First-principles data

r²SCAN+rVV10 gives the reaction O-H* + Mo(NtBu)2(NMe2)2 → O-Mo(NtBu)2(NMe2)* + HNMe2 (first ligand exchange) on hydroxylated monoclinic HfO2(-111), with 2.3 terminal OH and 2.3 bridging OH per nm² (1.31 nm² cell) (remark: not checked against measurements) an adsorption energy before reaction, E(adsorbed) − E(separated) of -2.16 eV, a reaction energy from separated reactants to separated products of -1.45 eV, a reaction energy at the most stable site found, from separated reactants to separated products of -2.74 eV, a ΔE_rxn from the separated reactants to the adsorbed products, prior to desorption of -2.37 eV and an E_des of the gaseous product of 0.92 eV. DFT (r2SCAN) predicts that an In atom (neighbours O at 2.05, 2.14, 2.18, 2.18, 2.25 and 2.51 Å; nearest metal Ga at 2.93 Å; 5.22 Å from the defect) at an O vacancy holding one H (charge 0; as H on metal; the missing O was bonded to 3 Ga; nearest metals Ga at 1.9 Å, Ga at 1.9 Å, Ga at 2.0 Å, Ga at 3.3 Å and Ga at 3.3 Å) in amorphous In-Ga-Zn-O (In:Ga:Zn = 1:3:2) (remark: not checked against measurements; a learned potential made the glass; it may ionize in a larger cell; this method's Ga and In couplings were 30 to 70% too small in two measured radicals; the isotropic part lacks core polarization; this form is never the stable one in HSE06) has an isotropic hyperfine parameter a for In-115 of 328 MHz, a ¹¹⁵In hyperfine coupling tensor principal component (smallest in magnitude) of 324 MHz, a ¹¹⁵In HFCC (intermediate-magnitude principal component) of 324 MHz and a largest-magnitude principal value of the ¹¹⁵In hyperfine tensor of 335 MHz.